{"compound": "dehydrated surface of amorphous SiO2 bearing strained, exposed Si centers and 1.4 free OH groups per square nanometer", "system": "SiH3Cl adsorbed, 1.45 nm² periodic slab, gas held at 10 Pa", "method": "transition-state theory on rev-vdW-DF2//r2SCAN+rVV10", "remark": "not checked against measurements; one patch of a glass that a learned potential made; the slab has a lower form", "log10 of the equilibrium fractional coverage by the intact molecule at 250 °C, ignoring reactions": -8.3}
{"compound": "clean Ru(0001) surface", "system": "(2,4-dimethylpentadienyl)(ethylcyclopentadienyl)ruthenium adsorbed on a full inhibitor layer of trimethoxy(propyl)silane (bound by Si(nPr)(OMe)3 → SiC6H15O3* + ½ H2; 1.9 per nm²), less one molecule per cell,, 1.57 nm² periodic slab, gas held at 10 Pa", "method": "transition-state theory on rev-vdW-DF2//r2SCAN+rVV10", "remark": "not checked against measurements; with estimated vibrations", "log10 of the equilibrium fractional coverage by the intact molecule at 250 °C, ignoring reactions": -3.6}